[transition-state theory on r²SCAN+rVV10] amorphous TiO2 surface bearing 4.1 OH groups per nm², reaction C6H11O* + H2 → C6H12O + H* at a full inhibitor layer of 3-hexyne (bound by hexyne + H* → C6H11*; 2.7 per nm²), 10 Pa gas pressure, 1.46 nm² cell (remark: this method missed its lab check on layers' densities and losses; one patch of a glass that a learned potential made; the loss may only thin the layer): log₁₀ of the net reaction rate per surface site (s⁻¹) at 150 °C, side reactions ignored = -18.0, log₁₀ of the net reaction rate per surface site (s⁻¹) at 250 °C, side reactions ignored = -13.1, log₁₀ of the net reaction rate per surface site (s⁻¹) at 350 °C, side reactions ignored = -10.1, log₁₀ of the net reaction rate per surface site (s⁻¹) at 450 °C, side reactions ignored = -8.1
[PBE0-D3(BJ)//ωB97X-D3(BJ)] homogeneous gas-phase protolytic reaction between In(CH3)3 and HCl producing In(CH3)2Cl and CH4 (remark: the same calculation in ωB97M-V missed its lab check on activation energies): 298 K activation enthalpy for the singlet channel measured from the separated-reactant asymptote = -2.7 kJ mol⁻¹